Simulation summary

| Formula | Case | Theory | Theoretical bandgap of the Li-filled structure [eV] |
|---|---|---|---|
| β-Fe2Mo3O12 | element: Li | r2SCAN+U | 2.15 |